crystal, symmetry, case, functional, remark, result
monoclinic Pt1 S8 Se2 Sn4, Cm, -, PET-MAD-S 1.6+D3(BJ) (machine-learned potential), -, lowest optical phonon frequency at Γ (imaginary shown as negative) 36.09 cm⁻¹
monoclinic Cu1 In3, P2₁/m, "(110) surface plane, 3.5 Å thick film", optPBE-vdW, doubtful: it includes the strain energy of another functional's geometry, surface energy σ 0.58 J/m^2